Within LAK on r2SCAN geometries, an In atom (bonded to 6 O; 3.51 Å from the defect) at interstitial H (charge +1; as a hydroxyl; nearest metals Zn at 2.7 Å, In at 2.7 Å, In at 2.9 Å, Zn at 3.0 Å and In at 3.2 Å) in indium zinc oxide (amorphous, 2 In per 1 Zn) (remark: such values missed their lab check, which had only other elements; a learned potential made the glass) is found to have an indium-115 quadrupolar coupling C_Q of 245 MHz.
Within r²SCAN, an In atom (bonded to 5 O; 3.55 Å from the defect) at an O vacancy holding two H (charge +2; as one H on metal and a hydroxyl; the missing O was bonded to 1 In, 1 Ga and 2 Zn; nearest metals Ga at 1.8 Å, In at 2.1 Å, Zn at 2.4 Å, Zn at 2.5 Å and In at 3.5 Å) in amorphous phase of InGaZnO4 (270 K/ps quench) (remark: such values missed their lab check, which had only other elements; a learned potential made the glass) is found to have an indium-115 quadrupolar coupling C_Q of 126 MHz and an electric-field-gradient (EFG) asymmetry η of 0.66.
An In atom (bonded to 5 O at 2.07 to 2.21 Å) in amorphous oxide with a metal composition of In:Ga:Zn = 2:3:1 (pristine structure from quench run 1) was studied in r²SCAN (remark: such values missed their lab check, which had only other elements; a learned potential made the glass), where its indium-115 quadrupolar coupling C_Q equals -144 MHz and its electric-field-gradient (EFG) asymmetry η equals 0.87.
An In atom (bonded to 6 O at 2.10 to 2.35 Å) (the higher in coupling of 2 such) in amorphous oxide with a metal composition of In:Ga:Zn = 5:1:6 (pristine structure from quench run 2) was studied in r2SCAN with semicore states (remark: such values missed their lab check, which had only other elements; a learned potential made the glass), where its indium-115 quadrupolar coupling C_Q equals 283 MHz.
Within r²SCAN, an In atom (bonded to 6 O; 3.08 Å from the defect) at interstitial H (charge -1; as H on metal; nearest metals In at 2.0 Å, In at 2.1 Å, Zn at 2.4 Å, Zn at 2.6 Å and Zn at 2.7 Å) in indium zinc oxide (amorphous, 1 In per 3 Zn) (remark: such values missed their lab check, which had only other elements; a learned potential made the glass; usually not the lowest form at this charge) is found to have an indium-115 quadrupolar coupling C_Q of -69 MHz and an electric-field-gradient (EFG) asymmetry η of 0.70.
Within HSE06 on r2SCAN geometries, an In atom (bonded to 5 O; 3.06 Å from the defect) at an O vacancy holding two H (charge 0; as two H on metals; the missing O was bonded to 1 In and 2 Ga; nearest metals Ga at 1.8 Å, In at 2.2 Å, Ga at 2.5 Å, Ga at 2.9 Å and Ga at 3.5 Å) in indium gallium oxide (amorphous, 3 In per 1 Ga) (remark: such values missed their lab check, which had only other elements; a learned potential made the glass) is found to have an indium-115 quadrupolar coupling C_Q of 246 MHz.
An In atom (bonded to 5 O; 2.26 Å from the defect) at interstitial H (charge +1; as a hydroxyl; nearest metals In at 2.3 Å, In at 2.6 Å, Zn at 2.6 Å, In at 2.6 Å and In at 2.8 Å) in amorphous In-Ga-Zn oxide (In:Ga:Zn = 4:1:1) was studied in LAK on r2SCAN geometries (remark: such values missed their lab check, which had only other elements; a learned potential made the glass; the sign means little, as η is near 1), where its indium-115 quadrupolar coupling C_Q equals -188 MHz.
An In atom (bonded to 5 O; 2.57 Å from the defect) at an O vacancy holding two H (charge +2; as one H on metal and a hydroxyl; the missing O was bonded to 3 In; nearest metals In at 2.0 Å, In at 2.2 Å, In at 2.2 Å, Ga at 3.0 Å and Zn at 3.1 Å) in amorphous In-Ga-Zn oxide (In:Ga:Zn = 4:2:3) was studied in HSE06 on r2SCAN geometries (remark: such values missed their lab check, which had only other elements; a learned potential made the glass), where its indium-115 quadrupolar coupling C_Q equals -241 MHz.
An In atom (bonded to 5 O; 3.35 Å from the defect) at an O vacancy holding one H (charge -1; as H on metal; the missing O was bonded to 1 In, 1 Ga and 1 Zn; nearest metals Ga at 2.1 Å, Zn at 2.3 Å, Zn at 3.1 Å, In at 3.4 Å and Zn at 3.5 Å) in amorphous In-Ga-Zn oxide (In:Ga:Zn = 1:3:6) was studied in r²SCAN (remark: such values missed their lab check, which had only other elements; a learned potential made the glass; it may ionize in a larger cell; metals trap two of the electrons, and in HSE06 such forms are almost never as stable as charge +1), where its indium-115 quadrupolar coupling C_Q equals 260 MHz and its electric-field-gradient (EFG) asymmetry η equals 0.58.
An In atom (bonded to 6 O; 3.67 Å from the defect) at an O vacancy holding two H (charge 0; as two H on metals; the missing O was bonded to 3 In and 1 Zn; nearest metals In at 2.0 Å, In at 2.5 Å, Zn at 2.5 Å, In at 2.7 Å and In at 2.8 Å) in amorphous oxide with a metal composition of In:Ga:Zn = 5:1:3 was studied in LAK on r2SCAN geometries (remark: such values missed their lab check, which had only other elements; a learned potential made the glass; includes a lasting rearrangement of the glass), where its indium-115 quadrupolar coupling C_Q equals -103 MHz.
An In atom (bonded to 6 O; 3.99 Å from the defect) at an O vacancy (charge 0; the missing O was bonded to 1 Ga and 3 Zn; nearest metals Ga at 1.4 Å, Zn at 1.7 Å, Zn at 2.0 Å, Zn at 2.2 Å and In at 2.9 Å) in amorphous oxide with a metal composition of In:Ga:Zn = 1:1:2 was studied in r²SCAN (remark: such values missed their lab check, which had only other elements; a learned potential made the glass), where its indium-115 quadrupolar coupling C_Q equals -127 MHz and its electric-field-gradient (EFG) asymmetry η equals 0.67.
An In atom (bonded to 5 O; to 6 O without the defect; 2.40 Å from the defect) at an O vacancy holding one H (charge -1; as H on metal; the missing O was bonded to 3 In and 1 Ga; nearest metals Ga at 2.3 Å, In at 2.3 Å, In at 2.4 Å, In at 2.5 Å and Zn at 3.1 Å) in amorphous oxide with a metal composition of In:Ga:Zn = 1:2:1 was studied in LAK on r2SCAN geometries (remark: such values missed their lab check, which had only other elements; a learned potential made the glass; it may ionize in a larger cell; metals trap two of the electrons, and in HSE06 such forms are almost never as stable as charge +1; includes a lasting rearrangement of the glass), where its indium-115 quadrupolar coupling C_Q equals 290 MHz.
An In atom (with a share of the trapped electrons; neighbours O at 2.10, 2.20, 2.30 and 2.40 Å; nearest metal Zn at 2.68 Å; 4.08 Å from the defect) at interstitial H (charge -1; as a hydroxyl; nearest metals Ga at 2.4 Å, Zn at 2.5 Å, Zn at 2.6 Å, Ga at 2.8 Å and Ga at 3.0 Å) in amorphous oxide with a metal composition of In:Ga:Zn = 1:1:4 was studied in LAK on r2SCAN geometries (remark: such values missed their lab check, which had only other elements; a learned potential made the glass; it may ionize in a larger cell; metals trap two of the electrons, and in HSE06 such forms are almost never as stable as charge +1), where its indium-115 quadrupolar coupling C_Q equals -247 MHz and its electric-field-gradient (EFG) asymmetry η equals 0.33.
An In atom (bonded to 6 O at 2.11 to 2.36 Å) in amorphous In-Zn oxide (In:Zn = 1:1) (defect-free, quenched sample 3) was studied in r2SCAN with semicore states (remark: such values missed their lab check, which had only other elements; a learned potential made the glass), where its indium-115 quadrupolar coupling C_Q equals 229 MHz.
An In atom (bonded to 5 O; 2.75 Å from the defect) at interstitial H (charge -1; as a hydroxyl; nearest metals Ga at 2.4 Å, Zn at 2.6 Å, In at 2.7 Å, Ga at 2.8 Å and In at 2.9 Å) in amorphous oxide with a metal composition of In:Ga:Zn = 3:2:1 was studied in HSE06 on r2SCAN geometries (remark: such values missed their lab check, which had only other elements; a learned potential made the glass; it may ionize in a larger cell; metals trap two of the electrons, and in HSE06 such forms are almost never as stable as charge +1), where its indium-115 quadrupolar coupling C_Q equals -154 MHz.
An In atom (with a share of the trapped electrons; neighbours O at 2.07, 2.17 and 2.32 Å; nearest metal Zn at 2.65 Å; 2.45 Å from the defect) at interstitial H (charge -1; as a hydroxyl; nearest metals In at 2.4 Å, In at 2.5 Å, In at 2.6 Å, In at 2.9 Å and In at 3.1 Å) in amorphous In-Ga-Zn oxide (In:Ga:Zn = 10:1:1) was studied in HSE06 on r2SCAN geometries (remark: such values missed their lab check, which had only other elements; a learned potential made the glass; it may ionize in a larger cell; metals trap two of the electrons, and in HSE06 such forms are almost never as stable as charge +1), where its indium-115 quadrupolar coupling C_Q equals 322 MHz and its electric-field-gradient (EFG) asymmetry η equals 0.80.
An In atom (bonded to 6 O; 3.77 Å from the defect) at an O vacancy holding two H (charge +2; as one H on metal and a hydroxyl; the missing O was bonded to 2 In, 1 Ga and 1 Zn; nearest metals Zn at 1.9 Å, In at 2.2 Å, Ga at 2.4 Å, In at 2.6 Å and Zn at 3.2 Å) in amorphous oxide with a metal composition of In:Ga:Zn = 2:1:2 was studied in HSE06 on r2SCAN geometries (remark: such values missed their lab check, which had only other elements; a learned potential made the glass; the sign means little, as η is near 1), where its indium-115 quadrupolar coupling C_Q equals -297 MHz.
An In atom (bonded to 6 O; 3.88 Å from the defect) at an O vacancy (charge +2; the missing O was bonded to 2 In, 1 Ga and 1 Zn; nearest metals Zn at 2.1 Å, In at 2.4 Å, Ga at 2.5 Å, In at 2.7 Å and Zn at 3.3 Å) in amorphous oxide with a metal composition of In:Ga:Zn = 3:1:1 was studied in r²SCAN (remark: such values missed their lab check, which had only other elements; a learned potential made the glass; includes a lasting rearrangement of the glass), where its indium-115 quadrupolar coupling C_Q equals 128 MHz and its electric-field-gradient (EFG) asymmetry η equals 0.69.
Within r²SCAN, an In atom (bonded to 6 O; 3.98 Å from the defect) at an O vacancy holding one H (charge +1; as H on metal; the missing O was bonded to 2 In and 2 Zn; nearest metals Zn at 2.0 Å, In at 2.2 Å, In at 2.2 Å, Zn at 2.5 Å and Zn at 3.5 Å) in amorphous oxide with a metal composition of In:Ga:Zn = 2:1:1 (remark: such values missed their lab check, which had only other elements; a learned potential made the glass) is found to have an indium-115 quadrupolar coupling C_Q of 203 MHz and an electric-field-gradient (EFG) asymmetry η of 0.73.
An In atom (bonded to 5 O; 3.31 Å from the defect) at interstitial H (charge +1; as a hydroxyl; nearest metals In at 2.6 Å, In at 2.8 Å, In at 2.9 Å, In at 3.2 Å and In at 3.3 Å) in a-In2O3 was studied in LAK on r2SCAN geometries (remark: such values missed their lab check, which had only other elements; a learned potential made the glass), where its indium-115 quadrupolar coupling C_Q equals 249 MHz.
An In atom (bonded to 5 O and 1 H; to 6 O without the defect; 2.28 Å from the defect) at an O vacancy holding two H (charge +2; as one H on metal and a hydroxyl; the missing O was bonded to 3 In; nearest metals In at 2.1 Å, In at 2.1 Å, In at 2.3 Å, In at 3.4 Å and In at 3.6 Å) in indium zinc oxide (amorphous, 5 In per 1 Zn) was studied in HSE06 on r2SCAN geometries (remark: such values missed their lab check, which had only other elements; a learned potential made the glass; includes a lasting rearrangement of the glass; the sign means little, as η is near 1), where its indium-115 quadrupolar coupling C_Q equals 164 MHz.
An In atom (bonded to 5 O at 2.04 to 2.24 Å) in amorphous oxide with a metal composition of In:Ga:Zn = 3:1:2 (pristine structure from quench run 4) was studied in HSE06 on r2SCAN geometries (remark: such values missed their lab check, which had only other elements; a learned potential made the glass), where its indium-115 quadrupolar coupling C_Q equals 350 MHz.
An In atom (bonded to 5 O; 3.44 Å from the defect) at an O vacancy (charge +2; the missing O was bonded to 1 In and 2 Ga; nearest metals In at 1.9 Å, Ga at 2.0 Å, Ga at 2.1 Å, In at 3.3 Å and In at 3.4 Å) in indium gallium oxide (amorphous, 1 In per 2 Ga) was studied in r²SCAN (remark: such values missed their lab check, which had only other elements; a learned potential made the glass; includes a lasting rearrangement of the glass), where its indium-115 quadrupolar coupling C_Q equals -212 MHz and its electric-field-gradient (EFG) asymmetry η equals 0.74.
An In atom (bonded to 5 O; 3.13 Å from the defect) at an O vacancy holding one H (charge +1; as H on metal; the missing O was bonded to 1 In and 2 Zn; nearest metals Zn at 2.0 Å, Zn at 2.2 Å, In at 2.5 Å, Zn at 3.0 Å and In at 3.1 Å) in amorphous oxide with a metal composition of In:Ga:Zn = 2:1:3 was studied in HSE06 on r2SCAN geometries (remark: such values missed their lab check, which had only other elements; a learned potential made the glass), where its indium-115 quadrupolar coupling C_Q equals -296 MHz.